formula & symmetry & theory & result \\
\hline
Pd$_4$La$_2$SbAs$_3$ & No. 115 & r2SCAN & magnitude of e²qQ/h at the Sb site 249 MHz; highest nuclear quadrupole resonance frequency of antimony 74.7 MHz \\
TaAg$_2$LaBa$_2$O$_8$ & No. 123 & r2SCAN & magnitude of e²qQ/h at the Ta site 4084 MHz; highest nuclear quadrupole resonance frequency of tantalum 875 MHz \\
Tl2PbMo2O8 & R-3m & r2SCAN & magnitude of e²qQ/h at the Mo site 2.04 MHz; highest nuclear quadrupole resonance frequency of molybdenum 0.611 MHz \\
RhNi$_2$Nb & No. 59 & r2SCAN & magnitude of e²qQ/h at the Ni site 2.11 MHz; highest nuclear quadrupole resonance frequency of nickel 1.08 MHz; principal component of the electric field gradient at the rhodium site 8.95 ×10²¹ V/m²; Rh quadrupolar asymmetry parameter η$_Q$ 0.16 \\
Ga$_3$Zn$_4$CaSr$_2$ & No. 115 & r2SCAN & magnitude of e²qQ/h at the Ca site 2.47 MHz; highest nuclear quadrupole resonance frequency of calcium 0.530 MHz \\
CoLaSb$_2$ & No. 139 & r2SCAN & magnitude of e²qQ/h at the Co site 23.0 MHz; highest nuclear quadrupole resonance frequency of cobalt 4.58 MHz \\
Hg2CdSe2S & Cmc21 & r2SCAN+rVV10 & magnitude of e²qQ/h at the S site 3.85 MHz; highest nuclear quadrupole resonance frequency of sulfur 2.19 MHz \\
Ca3Ru4Ga4 & I-43m & r2SCAN & magnitude of e²qQ/h at the Ru site 75.3 MHz; highest nuclear quadrupole resonance frequency of ruthenium 22.6 MHz; principal component of the electric field gradient at the gallium site -11.0 ×10²¹ V/m²; Ga quadrupolar asymmetry parameter η$_Q$ 0.00; magnitude of e²qQ/h at the Ga site 45.3 MHz; highest nuclear quadrupole resonance frequency of gallium 22.6 MHz \\
CuSrS$_2$ & No. 129 & r2SCAN & magnitude of e²qQ/h at the Cu site 39.1 MHz; highest nuclear quadrupole resonance frequency of copper 19.5 MHz \\
Zr$_2$BS & No. 166 & r2SCAN & magnitude of e²qQ/h at the B site 0.068 MHz; highest nuclear quadrupole resonance frequency of boron 0.034 MHz; principal component of the electric field gradient at the sulfur site 0.44 ×10²¹ V/m²; S quadrupolar asymmetry parameter η$_Q$ 0.00; magnitude of e²qQ/h at the S site 0.741 MHz; highest nuclear quadrupole resonance frequency of sulfur 0.371 MHz \\
Al$_2$ScF$_9$ & No. 164 & r2SCAN & magnitude of e²qQ/h at the Al site 0.485 MHz; highest nuclear quadrupole resonance frequency of aluminum 0.145 MHz \\
C3H3LiMnO6 & P213 & r2SCAN+U+rVV10 & magnitude of e²qQ/h at the Mn site 13.6 MHz; highest nuclear quadrupole resonance frequency of manganese 4.08 MHz; principal component of the electric field gradient at the hydrogen site 2.51 ×10²¹ V/m²; H quadrupolar asymmetry parameter η$_Q$ 0.04; magnitude of e²qQ/h at the H site 0.173 MHz; highest nuclear quadrupole resonance frequency of hydrogen 0.132 MHz \\
Nb3Al2N & P4132 & r2SCAN & magnitude of e²qQ/h at the Al site 3.80 MHz; highest nuclear quadrupole resonance frequency of aluminum 1.14 MHz; principal component of the electric field gradient at the nitrogen site -0.93 ×10²¹ V/m²; N quadrupolar asymmetry parameter η$_Q$ 0.00; magnitude of e²qQ/h at the N site 0.461 MHz; highest nuclear quadrupole resonance frequency of nitrogen 0.346 MHz \\
PdNiTa & No. 63 & r2SCAN & magnitude of e²qQ/h at the Ni site 7.58 MHz; highest nuclear quadrupole resonance frequency of nickel 3.84 MHz; principal component of the electric field gradient at the palladium site -4.44 ×10²¹ V/m²; Pd quadrupolar asymmetry parameter η$_Q$ 0.11; magnitude of e²qQ/h at the Pd site 70.9 MHz; highest nuclear quadrupole resonance frequency of palladium 21.2 MHz \\
In$_3$BiNa$_4$S$_8$ & No. 166 & r2SCAN & magnitude of e²qQ/h at the In site 26.0 MHz; highest nuclear quadrupole resonance frequency of indium 4.01 MHz \\
V$_4$CoCuO$_{12}$ & No. 1 & r2SCAN+U & magnitude of e²qQ/h at the Co site 80.3 MHz; highest nuclear quadrupole resonance frequency of cobalt 16.0 MHz \\
InZnZr & No. 194 & r2SCAN & magnitude of e²qQ/h at the Zn site 7.38 MHz; highest nuclear quadrupole resonance frequency of zinc 2.21 MHz; principal component of the electric field gradient at the indium site 7.19 ×10²¹ V/m²; In quadrupolar asymmetry parameter η$_Q$ 0.00; magnitude of e²qQ/h at the In site 134 MHz; highest nuclear quadrupole resonance frequency of indium 22.4 MHz \\
LaCo2C2 & I4/mmm & r2SCAN & magnitude of e²qQ/h at the Co site 10.8 MHz; highest nuclear quadrupole resonance frequency of cobalt 2.31 MHz; principal component of the electric field gradient at the carbon site -0.12 ×10²¹ V/m²; C quadrupolar asymmetry parameter η$_Q$ 0.00 \\
NaH$_4$I & No. 71 & r2SCAN+rVV10 & magnitude of e²qQ/h at the H site 0.220 MHz; highest nuclear quadrupole resonance frequency of hydrogen 0.166 MHz; principal component of the electric field gradient at the iodine site -8.41 ×10²¹ V/m²; I quadrupolar asymmetry parameter η$_Q$ 0.01; magnitude of e²qQ/h at the I site 140 MHz; highest nuclear quadrupole resonance frequency of iodine 42.0 MHz \\
Ru$_2$Y$_5$Sb & No. 140 & r2SCAN & magnitude of e²qQ/h at the Sb site 3.33 MHz; highest nuclear quadrupole resonance frequency of antimony 0.998 MHz \\
CdKCs$_2$F$_5$ & No. 71 & r2SCAN & magnitude of e²qQ/h at the K site 2.31 MHz; highest nuclear quadrupole resonance frequency of potassium 1.26 MHz; principal component of the electric field gradient at the cadmium site 0.43 ×10²¹ V/m²; Cd quadrupolar asymmetry parameter η$_Q$ 0.17 \\
Sr2Pd4Zn5 & Fmmm & r2SCAN & magnitude of e²qQ/h at the Pd site 26.6 MHz; highest nuclear quadrupole resonance frequency of palladium 7.97 MHz \\
NpRbS$_2$ & No. 166 & r2SCAN+rVV10 & magnitude of e²qQ/h at the S site 0.311 MHz; highest nuclear quadrupole resonance frequency of sulfur 0.156 MHz \\
Ru$_2$CuSr$_6$O$_{12}$ & No. 12 & r2SCAN+U & magnitude of e²qQ/h at the Ru site 7.59 MHz; highest nuclear quadrupole resonance frequency of ruthenium 2.03 MHz \\